Simulation summary

We ran r2SCAN meta-GGA on cubic AlNi3 (Pm-3m) (on the lattice of Ni3Sb) and found that its net magnetization is 0.2 μ_B/atom. Measurements on unstrained AlNi3 (L12, Pm-3m) find a saturation moment per atom of 0.0575 μB.
When monoclinic Cr2MgF10 (C2) is calculated with PBE+U, the net magnetization is 0.0 μ_B/atom.
We ran r2SCAN meta-GGA on InCoO3 (P63/mmc) and found that its net magnetization is 0.7 μ_B/atom.
When orthorhombic VAsBr (Cmmm) (at 2 GPa) is calculated with HSE03, the net magnetization is 0.1 μ_B/atom.
We ran BLYP on tetragonal Al2YTiO6 (P4/mmm) and found that its net magnetization is 0.1 μ_B/atom.
When orthorhombic Cr2SiO4 (Fddd) (-1.5% uniaxial strain along [001]) is calculated with DFT (PBE), the net magnetization is 0.0 μ_B/atom.
When BaTi2Sb2S (P4/mmm) is calculated with DFT (PBE), the net magnetization is 0.3 μ_B/atom.
When trigonal Bi2VCr (P-3m1) (+0.8% biaxial strain in the (0001) plane) is calculated with DFT (PBEsol), the net magnetization is 1.2 μ_B/atom.
We ran r2SCAN meta-GGA on NaCoNbO4 (P4322) and found that its net magnetization is 0.0 μ_B/atom.
When ScMn6Ge6 (P6/mmm) is calculated with RPBE, the net magnetization is 0.9 μ_B/atom.
When orthorhombic SnVO4 (Cmmm) (at 3 GPa) is calculated with DFT (PBEsol), the net magnetization is 0.2 μ_B/atom.
We ran DFT-LDA on monoclinic VTi2HfO8 (Pm) (+2.4% uniaxial strain along [100], other dimensions held) and found that its net magnetization is 0.1 μ_B/atom.
When Ta4MnS8 (P63/mmc) (+3% shear strain between [1-100] and [11-20]) is calculated with DFT (PBEsol) (remark: not the ground state), the net magnetization is 0.3 μ_B/atom.
We ran DFT (PBEsol) on hexagonal Al2Co3Ru3 (P-6m2) and found that its net magnetization is 0.5 μ_B/atom.
We ran LAK on VO (I4/mmm) and found that its net magnetization is 0.0 μ_B/atom.
We ran DFT-LDA on trigonal Mo4CrZrN6 (P3m1) and found that its net magnetization is 0.1 μ_B/atom.
When an atomically thin sheet of FeMnI4 is calculated with DFT (PBEsol) (remark: not the ground state), the net magnetization is 1.5 μ_B/atom.
When a sheet of MnZnPCl is calculated with HSE03 (remark: not the ground state), the net magnetization is 1.2 μ_B/atom.
We ran r2SCAN meta-GGA on Sr2ZrRuO6 (P4/mmm) and found that its net magnetization is 0.2 μ_B/atom.
We ran MS2 on cubic MnAu (Pm-3m) (on the lattice of AuZn) and found that its net magnetization is 2.1 μ_B/atom.
We ran DFT (PBE) on monoclinic MnCdTe2 (Cm) (+0.75% biaxial strain in the (001) plane) and found that its net magnetization is 0.0 μ_B/atom.
We ran vdW-DF-cx on tetragonal VCrLa2O6 (P4/mmm) and found that its net magnetization is 0.5 μ_B/atom.
When Co5Cu3 (P-6m2) is calculated with DFT (PBE), the net magnetization is 1.0 μ_B/atom.
When orthorhombic VO2 (Imma) is calculated with DFT (PBE), the net magnetization is 0.3 μ_B/atom.
We ran DFT-LDA on Cs2FeS2 (Ibam) and found that its net magnetization is 0.8 μ_B/atom.
We ran DFT (PBE) on MnP-type FeP (Pnma) (+3% biaxial strain in the (010) plane) and found that its net magnetization is 0.0 μ_B/atom.
When hexagonal CuNiCo2 (P-6m2) is calculated with r2SCAN meta-GGA, the net magnetization is 1.1 μ_B/atom.
When tetragonal Co2PdFe (I4/mmm) (+2.4% biaxial strain in the (001) plane, other dimensions held) is calculated with DFT (PBEsol), the net magnetization is 1.7 μ_B/atom.
We ran BLYP on orthorhombic HfTiCrN3 (Imm2) (-1% biaxial strain in the (001) plane) and found that its net magnetization is 0.3 μ_B/atom.
When trigonal ReMo2TaS8 (P3m1) is calculated with r2SCAN meta-GGA, the net magnetization is 0.1 μ_B/atom.
When L21 AlNi2Mn (+3% uniaxial strain along [001], other dimensions held) is calculated with DFT (PBEsol), the net magnetization is 1.0 μ_B/atom.
When trigonal Fe4SiO7 (P3) is calculated with PBE+U, the net magnetization is 0.1 μ_B/atom.